r²SCAN gives an O atom (of a hydroxyl; neighbours In at 2.18 Å (which has 5 O), In at 2.26 Å (5 O), In at 2.28 Å (5 O); H at 0.999 Å; 1.0 Å from the defect) at interstitial H (charge +1; as a hydroxyl; nearest metals In at 2.5 Å, In at 2.5 Å, Zn at 2.6 Å, In at 2.7 Å and In at 2.7 Å) in amorphous InGaZnO4 of low density (4.75 g/cm³) (remark: such values missed their lab check; a learned potential made the glass) a nuclear quadrupole coupling constant C_Q of ¹⁷O of -4.33 MHz and an electric-field-gradient (EFG) asymmetry η of 0.45.